Calculated properties

Crystal & Case & Method & Remark & Log10 of the uptake rate on W(110) over that on Si3N4 (150 °C) & Log10 of the uptake rate on W(110) over that on Si3N4 (250 °C) & Log10 of the uptake rate on W(110) over that on Si3N4 (350 °C) \\
\hline
bare W(110) vs. amorphous Si$_3$N$_4$ (4.3 nm⁻² NH$_2$, 4.3 nm⁻² NH) & initial uptake of HfCl4 after the inhibitor acetylacetone (enol) (100 Pa; a layer with a one-molecule gap in each cell wherever it stays), precursor at 10 Pa & transition-state theory on rev-vdW-DF2//r2SCAN+rVV10 (no better than guessing on published processes) & this method missed its lab check on sticking probabilities; first steps on ideal surfaces, not a film's selectivity; one patch of a glass that a learned potential made; the slab has a lower form; this approach missed its lab check on selectivity; uptake on Si3N4 may be too high; uptake on W(110) may be too high & 0.0 & 0.0 & 0.0 \\